{"formula": "SiHF3", "sg": "Cmc21", "case": "at 1.5 gigapascals", "xc": "HSE06+D3", "maximum first-shell H–neighbour separation r_max [Å]": 1.447, "volumetric strain [%]": -16.70}
{"formula": "C5H3ClN2O2", "sg": "P1", "case": "at 4 gigapascals", "xc": "r2SCAN+D3(BJ)", "maximum first-shell H–neighbour separation r_max [Å]": 1.082, "volumetric strain [%]": -15.12}
{"formula": "CuC2NH2Br", "sg": "P-1", "case": "-1.2% biaxial strain parallel to (010)", "xc": "r2SCAN+D3(BJ)", "maximum first-shell H–neighbour separation r_max [Å]": 1.083}
{"formula": "CsRbH4N2", "sg": "Pm", "case": "-3% biaxial strain parallel to (001)", "xc": "DFT-r2SCAN", "maximum first-shell H–neighbour separation r_max [Å]": 1.025, "lattice strain perpendicular to the (001) planes [%]": 1.955}
{"formula": "CsHO", "sg": "Cmc21", "case": "+3% biaxial strain parallel to (001)", "xc": "DFT-r2SCAN", "maximum first-shell H–neighbour separation r_max [Å]": 0.970, "lattice strain perpendicular to the (001) planes [%]": -2.843}
{"formula": "GeH3Cl", "sg": "Cmc21", "case": "at 3 gigapascals", "xc": "HSE06+D3", "maximum first-shell H–neighbour separation r_max [Å]": 1.507, "volumetric strain [%]": -21.17}
{"formula": "TlTeH", "sg": "P-1", "xc": "rVV10", "maximum first-shell H–neighbour separation r_max [Å]": 0.753}
{"formula": "HBr phase III", "case": "at 0.5 gigapascals", "xc": "HSE06+D3", "maximum first-shell H–neighbour separation r_max [Å]": 1.441, "volumetric strain [%]": -9.642}
{"formula": "H4SnP2F2", "sg": "C2/m", "case": "-2% biaxial strain parallel to (001)", "xc": "r2SCAN+D3(BJ)", "maximum first-shell H–neighbour separation r_max [Å]": 1.412, "lattice strain perpendicular to the (001) planes [%]": 2.360}
{"formula": "LiHSe", "sg": "Cc", "case": "-1.6% [001] uniaxial strain", "xc": "DFT-HSE06", "maximum first-shell H–neighbour separation r_max [Å]": 1.467, "mean ε_trans [%]": 0.418}